LDA on r2SCAN+rVV10 geometries gives an isolated slab with 6 metal-atom layers built from bulk ferroelectric Pca21 ZrO2 in the (001) orientation (polar axis c, 1×2 cell, with 2 × (OH⁻ added on the positive face and H⁺ added on the negative face), doped with 2 Y for Zr and 1 O vacancy per 53 Å² cell, dopants in the outermost cation layer at the polarization's positive face) (remark: the same calculation in r2SCAN+rVV10 missed its lab check; includes a lasting rearrangement of the host; the doped film is only metastable with the dopants in the middle; includes a rearrangement of a face with the dopants in the middle) a segregation energy from the film's middle (negative if favorable) of -0.088 eV per Y.
LDA on r2SCAN+rVV10 geometries predicts that an isolated slab with 6 metal-atom layers built from bulk ferroelectric Pca21 Hf0.5Zr0.5O2 in the (111) orientation (polar axis c, Hf and Zr in alternate planes, 1×2 cell, with 2 × (OH⁻ added on the positive face and H⁺ added on the negative face), doped with 2 Y for Hf and 1 O vacancy per 91 Å² cell, dopants in the outermost cation layer at the polarization's positive face) (remark: the same calculation in r2SCAN+rVV10 missed its lab check; includes a lasting rearrangement of the host) has a segregation energy from the film's middle (negative if favorable) of -1.728 eV per Y.
LDA on r2SCAN+rVV10 geometries gives an isolated slab with 6 metal-atom layers built from bulk ferroelectric Pca21 HfO2 in the (010) orientation (polar axis c, 2×1 cell, bare, doped with 2 Y for Hf and 1 O vacancy per 53 Å² cell, dopants in the outermost cation layer at the face with the higher vacuum level before doping) (remark: the same calculation in r2SCAN+rVV10 missed its lab check; includes the doped film's leaving its phase with the dopants in the middle) a segregation energy from the film's middle (negative if favorable) of 0.190 eV per Y.